Computed values

stack of α-In2Se3-type In2S3 (fourfold side down), α-In2Se3-type In2S3 (fourfold side up) and α-In2Se3-type In2S3 (fourfold side down) (bottom to top) in AbBcA BcAaB AbBcA stacking, atomic planes listed from the bottom, A/B/C for anions and a/b/c for cations | rev-vdW-DF2 with spin-orbit coupling (remark: not checked against measurements) | mean electrostatic potential at the atomic positions in layer 2 referenced to that in layer 1 (bottom layer counted first) 6.0 mV | mean electrostatic potential at the atomic positions in layer 3 referenced to that in layer 2 (bottom layer counted first) -17.2 mV
5-layer stack of BN in Ab Ca Bc Cb Ba stacking, atomic planes listed from the bottom, A/B/C for anions and a/b/c for cations | optB86b-vdW (remark: not checked against measurements) | mean electrostatic potential at the atomic positions in layer 2 referenced to that in layer 1 (bottom layer counted first) -117.8 mV | mean electrostatic potential at the atomic positions in layer 3 referenced to that in layer 2 (bottom layer counted first) -141.5 mV | mean electrostatic potential at the atomic positions in layer 4 referenced to that in layer 3 (bottom layer counted first) -1.0 mV | mean electrostatic potential at the atomic positions in layer 5 referenced to that in layer 4 (bottom layer counted first) 114.4 mV
4-layer MoS2 with AbA BcB CaC BcB stacking, atomic planes listed from the bottom, A/B/C for anions and a/b/c for cations | DFT-LDA (remark: not checked against measurements) | mean electrostatic potential at the atomic positions in layer 2 referenced to that in layer 1 (bottom layer counted first) -68.5 mV | mean electrostatic potential at the atomic positions in layer 3 referenced to that in layer 2 (bottom layer counted first) -80.5 mV | mean electrostatic potential at the atomic positions in layer 4 referenced to that in layer 3 (bottom layer counted first) 66.2 mV
6-layer stack of InSe in AbbA BccB AbbA BccB AbbA BccB stacking, atomic planes listed from the bottom, A/B/C for anions and a/b/c for cations | r²SCAN+rVV10 (remark: not checked against measurements) | mean electrostatic potential at the atomic positions in layer 2 referenced to that in layer 1 (bottom layer counted first) 12.0 mV | areal density of electrons transferred upward from layer 1 to layer 2 0.22 ×10¹² cm⁻² | mean electrostatic potential at the atomic positions in layer 3 referenced to that in layer 2 (bottom layer counted first) 3.8 mV | areal density of electrons transferred upward from layer 2 to layer 3 -0.38 ×10¹² cm⁻² | mean electrostatic potential at the atomic positions in layer 4 referenced to that in layer 3 (bottom layer counted first) -2.7 mV | areal density of electrons transferred upward from layer 3 to layer 4 0.36 ×10¹² cm⁻²
a stack of α-In2Se3 (fourfold side down), α-In2Se3 (fourfold side up) and α-In2Se3 (fourfold side down) (bottom to top) in AbBcA CaBbC AbBcA stacking, sites lettered from the bottom, anions in capitals | rev-vdW-DF2 with spin-orbit coupling (remark: not checked against measurements) | mean electrostatic potential at the atomic positions in layer 2 referenced to that in layer 1 (bottom layer counted first) 5.1 mV | mean electrostatic potential at the atomic positions in layer 3 referenced to that in layer 2 (bottom layer counted first) -14.9 mV
4-layer stack of H-MoTe2 in AbA BcB CbC BaB stacking, atomic planes listed from the bottom, A/B/C for anions and a/b/c for cations | HSE06 on r²SCAN+rVV10 geometries (remark: not checked against measurements) | mean electrostatic potential at the atomic positions in layer 2 referenced to that in layer 1 (bottom layer counted first) -42.0 mV | mean electrostatic potential at the atomic positions in layer 3 referenced to that in layer 2 (bottom layer counted first) -2.0 mV | mean electrostatic potential at the atomic positions in layer 4 referenced to that in layer 3 (bottom layer counted first) -58.4 mV
few-layer WSe2 (5 layers, stacking order AbA-BcB-AbA-BaB-AcA), atomic planes listed from the bottom, A/B/C for anions and a/b/c for cations | optB86b-vdW (remark: not checked against measurements) | mean electrostatic potential at the atomic positions in layer 2 referenced to that in layer 1 (bottom layer counted first) -39.3 mV | mean electrostatic potential at the atomic positions in layer 3 referenced to that in layer 2 (bottom layer counted first) 48.2 mV | mean electrostatic potential at the atomic positions in layer 4 referenced to that in layer 3 (bottom layer counted first) -0.1 mV | mean electrostatic potential at the atomic positions in layer 5 referenced to that in layer 4 (bottom layer counted first) -57.7 mV
3-layer stack of GaS in AbbA BccB CbbC stacking, atomic planes listed from the bottom, A/B/C for anions and a/b/c for cations | rev-vdW-DF2 (remark: not checked against measurements) | mean electrostatic potential at the atomic positions in layer 2 referenced to that in layer 1 (bottom layer counted first) -9.3 mV | mean electrostatic potential at the atomic positions in layer 3 referenced to that in layer 2 (bottom layer counted first) -6.8 mV
4-layer WS2 slab in the AbA-BcB-CaC-AcA configuration, atomic planes listed from the bottom, A/B/C for anions and a/b/c for cations | r²SCAN+rVV10 (remark: not checked against measurements) | mean electrostatic potential at the atomic positions in layer 2 referenced to that in layer 1 (bottom layer counted first) -46.6 mV | areal density of electrons transferred upward from layer 1 to layer 2 1.61 ×10¹² cm⁻² | mean electrostatic potential at the atomic positions in layer 3 referenced to that in layer 2 (bottom layer counted first) -55.1 mV | areal density of electrons transferred upward from layer 2 to layer 3 1.69 ×10¹² cm⁻² | mean electrostatic potential at the atomic positions in layer 4 referenced to that in layer 3 (bottom layer counted first) -7.4 mV | areal density of electrons transferred upward from layer 3 to layer 4 0.05 ×10¹² cm⁻²
a 7-layer stack of MoSe2 in AbA BcB CaC AbA BcB CaC AbA stacking, sites lettered from the bottom, anions in capitals | optB86b-vdW (remark: not checked against measurements) | mean electrostatic potential at the atomic positions in layer 2 referenced to that in layer 1 (bottom layer counted first) -42.3 mV | mean electrostatic potential at the atomic positions in layer 3 referenced to that in layer 2 (bottom layer counted first) -52.7 mV | mean electrostatic potential at the atomic positions in layer 4 referenced to that in layer 3 (bottom layer counted first) -52.7 mV | mean electrostatic potential at the atomic positions in layer 5 referenced to that in layer 4 (bottom layer counted first) -52.7 mV | mean electrostatic potential at the atomic positions in layer 6 referenced to that in layer 5 (bottom layer counted first) -52.8 mV | mean electrostatic potential at the atomic positions in layer 7 referenced to that in layer 6 (bottom layer counted first) -60.6 mV